We ran HSE06 on r²SCAN geometries on an In atom (bonded to 4 O and 1 H; to 5 O without the defect; 1.92 Å from the defect) at an O vacancy holding two H (charge +2; as one H on metal and a hydroxyl; the missing O was bonded to 2 In and 2 Zn; nearest metals In at 1.9 Å, Zn at 2.1 Å, Zn at 2.2 Å, Ga at 3.1 Å and In at 3.2 Å) in amorphous In-Ga-Zn oxide (In:Ga:Zn = 1:1:4) (remark: such values missed their lab check, which had only other elements; a learned potential made the glass; the sign means little, as η is near 1) and found that its quadrupole coupling constant C_Q of ¹¹⁵In is 201 MHz.

We ran LAK on r²SCAN geometries on an In atom (bonded to 5 O at 2.05 to 2.25 Å) in amorphous In2O3 (defect-free, melt-quenched sample 7) (remark: such values missed their lab check, which had only other elements; a learned potential made the glass; the sign means little, as η is near 1) and found that its quadrupole coupling constant C_Q of ¹¹⁵In is -202 MHz.

When an In atom (bonded to 6 O; 3.24 Å from the defect) at an O vacancy (charge +2; the missing O was bonded to 1 In and 3 Zn; nearest metals Zn at 2.3 Å, In at 2.3 Å, Zn at 2.6 Å, Zn at 2.7 Å and Zn at 2.7 Å) in In-Zn-O in the amorphous phase (In:Zn at. ratio 1:3) is calculated with LAK on r²SCAN geometries (remark: such values missed their lab check, which had only other elements; a learned potential made the glass; the sign means little, as η is near 1), the quadrupole coupling constant C_Q of ¹¹⁵In is 183 MHz.

We ran r2SCAN on an In atom (neighbours O at 2.11, 2.14, 2.22, 2.25, 2.28 and 2.29 Å; nearest metal Ga at 3.14 Å; 2.23 Å from the defect) at an O vacancy (charge +2; the missing O was bonded to 2 In and 1 Ga; nearest metals In at 2.2 Å, In at 2.2 Å, Ga at 2.9 Å, In at 3.1 Å and Ga at 3.2 Å) in In-Ga-O in the amorphous phase (In:Ga at. ratio 2:1) (remark: such values missed their lab check, which had only other elements; a learned potential made the glass) and found that its quadrupole coupling constant C_Q of ¹¹⁵In is 189 MHz and its η (EFG) is 0.73.

When an In atom (bonded to 5 O and 1 H; to 6 O without the defect; 2.16 Å from the defect) at interstitial H (charge -1; as H on metal; nearest metals Ga at 1.7 Å, In at 2.2 Å, Ga at 2.8 Å, Zn at 2.9 Å and In at 3.0 Å) in amorphous 2:3:1 indium-gallium-zinc oxide is calculated with HSE06 on r²SCAN geometries (remark: such values missed their lab check, which had only other elements; a learned potential made the glass; usually not the lowest form at this charge; includes a lasting rearrangement of the glass), the quadrupole coupling constant C_Q of ¹¹⁵In is 113 MHz.

We ran r²SCAN with semicore states on an In atom (bonded to 5 O at 2.06 to 2.32 Å) (the lower in coupling of 2 such) in amorphous In-Ga-Zn oxide (In:Ga:Zn = 3:2:1) (defect-free, quenched sample 7) (remark: such values missed their lab check, which had only other elements; a learned potential made the glass) and found that its quadrupole coupling constant C_Q of ¹¹⁵In is -373 MHz.

We ran LAK on r²SCAN geometries on an In atom (bonded to 6 O; 3.21 Å from the defect) at an O vacancy holding one H (charge -1; as H on metal; the missing O was bonded to 3 In and 1 Zn; nearest metals In at 1.6 Å, In at 2.0 Å, Zn at 2.1 Å, In at 2.7 Å and In at 3.4 Å) in amorphous 5:1:3 indium-gallium-zinc oxide (remark: such values missed their lab check, which had only other elements; a learned potential made the glass; it may ionize in a larger cell; metals trap two of the electrons, and in HSE06 such forms are almost never as stable as charge +1) and found that its quadrupole coupling constant C_Q of ¹¹⁵In is -181 MHz.

We ran r²SCAN with semicore states on an In atom (bonded to 5 O at 2.08 to 2.23 Å) in amorphous In-Ga-Zn oxide (In:Ga:Zn = 3:1:1) (defect-free, quenched sample 7) (remark: such values missed their lab check, which had only other elements; a learned potential made the glass; the sign means little, as η is near 1) and found that its quadrupole coupling constant C_Q of ¹¹⁵In is 177 MHz.

We ran r²SCAN with semicore states on an In atom (bonded to 5 O at 2.05 to 2.24 Å) in In-Ga-O in the amorphous phase (In:Ga at. ratio 1:2) (defect-free, melt-quenched sample 6) (remark: such values missed their lab check, which had only other elements; a learned potential made the glass) and found that its quadrupole coupling constant C_Q of ¹¹⁵In is -301 MHz.

When an In atom (bonded to 6 O; to 5 O without the defect; 2.71 Å from the defect) at interstitial H (charge -1; as a hydroxyl; nearest metals In at 2.5 Å, In at 2.6 Å, In at 2.7 Å, In at 2.7 Å and In at 3.0 Å) in amorphous 10:1:1 indium-gallium-zinc oxide is calculated with r2SCAN (remark: such values missed their lab check, which had only other elements; a learned potential made the glass; it may ionize in a larger cell; metals trap two of the electrons, and in HSE06 such forms are almost never as stable as charge +1; includes a lasting rearrangement of the glass), the quadrupole coupling constant C_Q of ¹¹⁵In is 171 MHz and the η (EFG) is 0.65.

We ran LAK on r²SCAN geometries on an In atom (bonded to 5 O; 3.86 Å from the defect) at an O vacancy (charge +2; the missing O was bonded to 3 In and 1 Ga; nearest metals In at 2.4 Å, In at 2.5 Å, Ga at 2.6 Å, In at 2.8 Å and Zn at 3.4 Å) in amorphous In-Ga-Zn oxide (In:Ga:Zn = 5:1:6) (remark: such values missed their lab check, which had only other elements; a learned potential made the glass; the sign means little, as η is near 1) and found that its quadrupole coupling constant C_Q of ¹¹⁵In is -247 MHz.

When an In atom (bonded to 6 O; 3.29 Å from the defect) at an O vacancy with one H 4.1 Å away (charge -1; as H on metal; the missing O was bonded to 3 In and 1 Ga; the metals nearest to the vacant site are In at 1.6 Å, In at 1.7 Å, In at 2.5 Å, In at 3.3 Å and In at 3.4 Å) in amorphous 4:1:1 indium-gallium-zinc oxide is calculated with LAK on r²SCAN geometries (remark: such values missed their lab check, which had only other elements; a learned potential made the glass; it may ionize in a larger cell; metals trap two of the electrons, and in HSE06 such forms are almost never as stable as charge +1), the quadrupole coupling constant C_Q of ¹¹⁵In is -231 MHz.